{"formula": "aqueous cleavage of the Si-H bond of SiH2(NH2)-H (a cluster model of hydrogen-rich nitride or polysilazane) by water", "case": "extra explicit H2O: 3, medium: pure water, mechanism: associative", "xc": "ωB97M-V/C-PCM//B3LYP-D4", "remark": "this method missed its lab check; probably overstates the barrier, as another protonated group would leave first", "maximum Gibbs energy rise from the reactants or any minimum to a later transition state at 25 °C [kJ/mol]": 104.1, "log10(k_Eyring/s⁻¹) per bond at 25 °C in pure water": -5.4}
{"formula": "HF2⁻-induced splitting of the Si–N bond of the water-solvated silicon nitride cluster Si(OH)3-NH2", "case": "explicit solvation by 4 further H2O, 1 mol dm⁻³ etchant, by an associative mechanism", "xc": "LC-ωPBE-D3(BJ)/SMD//B3LYP-D4", "remark": "this method missed its lab check; ωB97M-V's Si-N barriers are far below those from measured etch rates", "maximum Gibbs energy rise from the reactants or any minimum to a later transition state at 25 °C [kJ/mol]": 26.3, "log₁₀(k_TST/s⁻¹) per bond (25 °C, [etchant] = 1 M)": 8.2}
{"formula": "Zr–O bond cleavage by H3PO4 in the zirconium silicate cluster model ZrF3-OSi(OH)3 in aqueous solution", "case": "plus 3 explicit H2O, etchant conc. 1 M, route beginning with attachment of the incoming group to the metal", "xc": "LC-ωPBE-D3(BJ)/SMD//B3LYP-D4", "remark": "this method missed its lab check; the metal has fewer neighbors than in many solids, so may react far more easily than its film; the metal may hold too few waters; ωB97M-V's barriers on metals are below measured ones; forms with a further bridge, which can be much lower, were left out", "maximum Gibbs energy rise from the reactants or any minimum to a later transition state at 25 °C [kJ/mol]": 31.1, "log₁₀(k_TST/s⁻¹) per bond (25 °C, [etchant] = 1 M)": 7.4}
{"formula": "the aqueous cleavage of the Si-O bond of Si(OH)-O at a corner of the cube Si8O12, whose other corners bear H (a cluster model of SiO2) by water (helped by H3PO4)", "case": "3 further explicit waters, etchant at 1 mol/L, an alternative to the lowest path found, direct path with no adduct", "xc": "PBE0-D3(BJ)/SMD//B3LYP-D4", "remark": "this method missed its lab check", "maximum Gibbs energy rise from the reactants or any minimum to a later transition state at 25 °C [kJ/mol]": 97.1}
{"formula": "the aqueous cleavage of the Si-C bond of Si(CH3)(OH)2-CH3 (a cluster model of a low-k organosilicate) by HF", "case": "3 further explicit waters, etchant at 1 mol/L, a second alternative to the lowest path found, direct path with no adduct", "xc": "r2SCAN-D4/SMD//B3LYP-D4", "remark": "this method missed its lab check", "maximum Gibbs energy rise from the reactants or any minimum to a later transition state at 25 °C [kJ/mol]": 155.6}
{"formula": "aqueous-phase F⁻ plus NH4⁺ step cleaving the Ge-Ge bond of GeH(GeH3)2-GeH3 (cluster representation of germanium)", "case": "direct reaction with 1 molar preassociated etchant, no adduct formed, 3 added explicit waters, not the lowest path identified", "xc": "PBE0-D3(BJ)/SMD//B3LYP-D4", "remark": "this method missed its lab check; a structure keeps a stray imaginary mode; ωB97M-V's barriers for Ge and SiGe are far above those from measured etch rates", "maximum Gibbs energy rise from the reactants or any minimum to a later transition state at 25 °C [kJ/mol]": 167.9}
{"formula": "aqueous reaction in which H2O2 combined with HCl oxidizes the silicon–silicon bond of SiHF2-SiH3 (a molecular model of silicon)", "case": "microsolvated by 3 additional waters, 1 M etchant with its components preassociated, oxidation via a stepwise route", "xc": "ωB97M-V/SMD//B3LYP-D4", "remark": "this method missed its lab check", "maximum Gibbs energy rise from the reactants or any minimum to a later transition state at 25 °C [kJ/mol]": 77.0, "log10 of the Eyring rate constant per bond (s⁻¹) at 25 °C and 1 M preassociated etchant": -0.7}
{"formula": "aqueous cleavage of the Ti-N bond of Ti(OOH)(OH)2-NHTi(OH)3 (a cluster model of titanium nitride in peroxide) by HO2⁻ (keeping its O-O bond)", "case": "plus 3 explicit H2O, etchant conc. 1 M, route beginning with attachment of the incoming group to the metal", "xc": "r2SCAN-D4/SMD//B3LYP-D4", "remark": "this method missed its lab check; the metal has fewer neighbors than in many solids, so may react far more easily than its film; the metal may hold too few waters; ωB97M-V's barriers on metals are below measured ones; forms with a further bridge, which can be much lower, were left out", "maximum Gibbs energy rise from the reactants or any minimum to a later transition state at 25 °C [kJ/mol]": 37.7, "log₁₀(k_TST/s⁻¹) per bond (25 °C, [etchant] = 1 M)": 6.2}
{"formula": "Si–N bond cleavage in the silicon nitride cluster model SiH(OH)2-NHSiH3 by HF with HCl in aqueous solution", "case": "associative mechanism, 3 additional explicit waters, preformed etchant complex at 1 mol/L", "xc": "DLPNO-CCSD(T)/CBS//B3LYP-D4 plus ωB97M-V/SMD solvation", "remark": "this method missed its lab check; ωB97M-V's Si-N barriers are far below those from measured etch rates", "maximum Gibbs energy rise from the reactants or any minimum to a later transition state at 25 °C [kJ/mol]": 25.0, "log10 of the Eyring rate constant per bond (s⁻¹) at 25 °C and 1 M preassociated etchant": 8.4}
{"formula": "SiF3-SiH2OH + HO2⁻ reaction in water (Si–Si bond oxidation, silicon cluster model)", "case": "3 extra explicit H2O, [etchant] = 1 M, multistep oxidation pathway", "xc": "ωB97M-V/SMD//B3LYP-D4", "remark": "this method missed its lab check", "Gibbs energy of activation at 25 °C taken as the largest increase from the reactants or any preceding minimum on or off the reaction path [kJ/mol]": 66.2, "log₁₀(k_TST/s⁻¹) per bond (25 °C, [etchant] = 1 M)": 1.2}
{"formula": "F⁻-induced Si–Si bond scission in the silicon model cluster SiH2(SiH3)–SiH3 in water", "case": "1 M etchant, 4 more waters treated explicitly, associative channel, distinct from the lowest-lying path found", "xc": "DLPNO-CCSD(T)/CBS//B3LYP-D4 plus ωB97M-V/SMD solvation", "remark": "this method missed its lab check", "maximum Gibbs energy rise from the reactants or any minimum to a later transition state at 25 °C [kJ/mol]": 125.6}
{"formula": "oxidation of the Cd–Te bond in the CdTe cluster model Cd(OH)(H2O)2-TeH by H2O2 in aqueous solution", "case": "microsolvated by 3 additional H2O, etchant at 1 M, multistep oxidative route, not the lowest identified", "xc": "PBE0-D3(BJ)/SMD//B3LYP-D4", "remark": "this method missed its lab check; the metal has fewer neighbors than in many solids, so may react far more easily than its film; the metal may hold too few waters; ωB97M-V's barriers on metals are below measured ones", "maximum Gibbs energy rise from the reactants or any minimum to a later transition state at 25 °C [kJ/mol]": 96.6}
{"formula": "Si–O bond cleavage in SiH(GeH3)2-OH (a cluster model of SiGe) by HF in aqueous solution", "case": "explicit solvation by 3 further H2O, 1 mol dm⁻³ etchant, by an associative mechanism", "xc": "PBE0-D3(BJ)/SMD//B3LYP-D4", "remark": "this method missed its lab check", "maximum Gibbs energy rise from the reactants or any minimum to a later transition state at 25 °C [kJ/mol]": 57.1, "log₁₀(k_TST/s⁻¹) per bond (25 °C, [etchant] = 1 M)": 2.8}
{"formula": "HF2⁻-induced splitting of the Si–N bond of the water-solvated silicon nitride cluster SiF3-NHSiH3", "case": "1 M etchant, 6 more waters treated explicitly, associative channel, distinct from the lowest-lying path found", "xc": "ωB97M-V/C-PCM//B3LYP-D4", "remark": "this method missed its lab check; the vibrations don't confirm a saddle; ωB97M-V's Si-N barriers are far below those from measured etch rates", "maximum Gibbs energy rise from the reactants or any minimum to a later transition state at 25 °C [kJ/mol]": 43.3}
{"formula": "the aqueous cleavage of the Ge-Ge bond of GeH2(GeH3)-GeH3 (a cluster model of germanium) by HF2⁻", "case": "4 further explicit waters, etchant at 1 mol/L, direct path with no adduct", "xc": "ωB97M-V/SMD//B3LYP-D4", "remark": "this method missed its lab check; rough, as its top isn't a saddle; ωB97M-V's barriers for Ge and SiGe are far above those from measured etch rates", "maximum Gibbs energy rise from the reactants or any minimum to a later transition state at 25 °C [kJ/mol]": 143.0, "log₁₀(k_TST/s⁻¹) per bond (25 °C, [etchant] = 1 M)": -12.3, "log_10 of the per-bond second-order Eyring rate constant (M⁻¹ s⁻¹) at 25 °C in the dilute limit": -12.3}
{"formula": "cleavage of the Zr–O bond by aqueous F⁻ in the Zr(OH)3-OZr(OH)3 cluster model of ZrO2", "case": "no further explicit waters, etchant at 1 mol/L, a path on which the metal first binds the new group", "xc": "ωB97M-V/C-PCM//B3LYP-D4", "remark": "this method missed its lab check; the metal has fewer neighbors than in many solids, so may react far more easily than its film; the metal may hold too few waters; with so few waters the barrier may be far off; ωB97M-V's barriers on metals are below measured ones; forms with a further bridge, which can be much lower, were left out", "maximum Gibbs energy rise from the reactants or any minimum to a later transition state at 25 °C [kJ/mol]": 122.8, "log₁₀(k_TST/s⁻¹) per bond (25 °C, [etchant] = 1 M)": -8.7}